crystal & space group & functional & computed minimum direct band gap [eV] \\
\hline
CALYO (CaYAlO$_4$) & Pnma & HSE & 5.90 \\